Computed values

The (001) surface of Cu2CrS4 [No. 111] (terminated by 2 S, with Cu2Cr beneath, from the bulk band edges) was studied in HSE06 hybrid DFT, where its ionization potential equals 5.98 eV.

The (013) surface of Na2Pd3O4 [Immm] (ending in NaO over Pd, from the bulk band edges) was studied in HSE06 hybrid DFT, where its ionization potential equals 4.50 eV.

Within r2SCAN meta-GGA, the (100) surface of CoSi3P3 [P21] (ending in half a plane of Si over P, from the bulk band edges) is found to have an ionization potential of 5.62 eV.

Within HSE06 hybrid DFT, the (100) surface of Al2V4O9 [No. 15] (O-terminated, with V2O2 beneath, from the bulk band edges) is found to have an ionization potential of 6.61 eV.

The (011) surface of Sb2S6O21 [No. 2] (terminated by 2 O, with O beneath, from the bulk band edges) was studied in r2SCAN+rVV10, where its ionization potential equals 8.81 eV.

The (100) surface of La2WO6 [Pmn21] (ending in 2 O over O, La and W, from the bulk band edges) was studied in HSE06 hybrid DFT, where its ionization potential equals 7.01 eV.

Within HSE06 hybrid DFT, the (110) surface of CsMnF4 [No. 85] (F-terminated, with CsMnF2 beneath, from the bulk band edges) is found to have an ionization potential of 7.22 eV.

Within HSE06 hybrid DFT, the (111) surface of Mg6Se5S [No. 12] (Mg2Se2-terminated, with Mg2SeS beneath, from the bulk band edges) is found to have an ionization potential of 5.68 eV.

Within HSE06 hybrid DFT, the (100) surface of Ca3PI3 [No. 214] (Ca-terminated, with CaPI3 beneath, from the bulk band edges) is found to have an ionization potential of 5.31 eV.

The (001) surface of MgGaVO4 [No. 74] (terminated by 2 O, with 2 Mg beneath, from the bulk band edges) was studied in r2SCAN+U, where its ionization potential equals 4.89 eV.

Within HSE06 hybrid DFT, the (100) surface of ordered Mg0.25Cd0.75Te [No. 215] (terminated by half a layer of Cd, with 2 Te beneath, from the bulk band edges) is found to have an ionization potential of 5.75 eV.

Within HSE06 hybrid DFT, the (100) surface of AgInO(SO4) [C2/c] (ending in O over O and AgInOS, from the bulk band edges) is found to have an ionization potential of 7.17 eV.

Within HSE06 hybrid DFT, the (01-12) surface of KFe3(SeO4)2(OH)6 [No. 166] (terminated by 2 O, with 2 H beneath, from the bulk band edges) is found to have an ionization potential of 7.77 eV.

The (110) surface of C20H26CoF8N4O10 [No. 2] (terminated by half a layer of H, with F (out of OFH), O (out of COH), H (out of H2N), F (out of FH2), COH (out of C2OH), O, CoC2, O, C2O (out of C2OH) and FH2 beneath, from the bulk band edges) was studied in r2SCAN+rVV10, where its ionization potential equals 4.72 eV.

Within HSE06 hybrid DFT, the (100) surface of Sr2CuGaO3S [No. 129] (Sr2CuGaO3S-terminated, with Sr2CuGaO3S beneath, from the bulk band edges) is found to have an ionization potential of 3.99 eV.

Within r2SCAN+rVV10, the (001) surface of YMgScSe4 [No. 74] (terminated by half a layer of Mg, with Sc2Se4 beneath, from the bulk band edges) is found to have an ionization potential of 6.06 eV.

Within r2SCAN meta-GGA, the (201) surface of cubic La2O3 [No. 206] (La-terminated, with La and 2 O beneath, from the bulk band edges) is found to have an ionization potential of 4.06 eV.

The (0001) surface of WMoSe4 [P-6m2] (ending in Se over Mo, from the bulk band edges) was studied in HSE06 hybrid DFT, where its ionization potential equals 5.24 eV.

The (101) surface of CuInGa4Se8 [No. 111] (Se-terminated, with Se and Ga beneath, from the bulk band edges) was studied in r2SCAN+rVV10, where its ionization potential equals 5.49 eV.

The (10-10) surface of Ba5V5O14 [No. 164] (terminated by O (out of Ba2VO2), with Ba2VO2 and O beneath, from the bulk band edges) was studied in r2SCAN meta-GGA, where its ionization potential equals 2.90 eV.

Within HSE06 hybrid DFT, the (11-20) surface of CaY2ZrO6 [No. 146] (O-terminated, with O and O beneath, from the bulk band edges) is found to have an ionization potential of 7.32 eV.

The (100) surface of CdZnSe2 [P-4m2] (ending in ZnSe over CdSe, from the bulk band edges) was studied in r2SCAN+rVV10, where its ionization potential equals 5.95 eV.

The (1-10) surface of SrRhF6 [P-1] (ending in F over F and F, from the bulk band edges) was studied in r2SCAN meta-GGA, where its ionization potential equals 8.09 eV.

The (001) surface of BeZnSn2As4 [No. 121] (terminated by half a layer of BeZn, with 2 As beneath, from the bulk band edges) was studied in HSE06 hybrid DFT, where its ionization potential equals 5.37 eV.

Within r2SCAN+U, the (01-12) surface of CuNiF6 [No. 148] (terminated by half a layer of F, with 2 F and CuNi beneath, from the bulk band edges) is found to have an ionization potential of 10.48 eV.

Within HSE06 hybrid DFT, the (110) surface of C18H12Lu2O14 [No. 2] (terminated by half a layer of H2O2, with H, half a layer of H2O2 and 2 C beneath, from the bulk band edges) is found to have an ionization potential of 7.69 eV.

Within r2SCAN meta-GGA, the (111) surface of Hg2GeO4 [No. 70] (Hg-terminated, with O beneath, from the bulk band edges) is found to have an ionization potential of 7.04 eV.

Within r2SCAN meta-GGA, the (010) surface of Ca2RhNbO6 [No. 14] (terminated by half a layer of O, with half a layer of O, Ca, O, RhNb, O, Ca, 2 O, 2 O and Ca beneath, from the bulk band edges) is found to have an ionization potential of 6.19 eV.

The (110) surface of Zr2FePdBi2 [I-42d] (ending in Zr2FePdBi2 over Zr2FePdBi2, from the bulk band edges) was studied in r2SCAN meta-GGA, where its ionization potential equals 4.04 eV.

Within r2SCAN meta-GGA, the (311) surface of LaOS [No. 64] (O2S-terminated, with La4S2 beneath, from the bulk band edges) is found to have an ionization potential of 4.41 eV.

The (111) surface of Sr2GeO4 [No. 70] (Sr-terminated, with O beneath, from the bulk band edges) was studied in HSE06 hybrid DFT, where its ionization potential equals 4.56 eV.

Within r2SCAN meta-GGA, the (100) surface of RbLi6(BO3)2F [No. 62] (Li4O2-terminated, with F beneath, from the bulk band edges) is found to have an ionization potential of 4.74 eV.